trigonal Na₃LaO₃ [P-31m] | r2SCAN meta-GGA | formation energy: -2.1 eV per atom
orthorhombic Zr₃Pt₄Ge₄ [Immm] | r2SCAN meta-GGA | formation energy: -0.9 eV per atom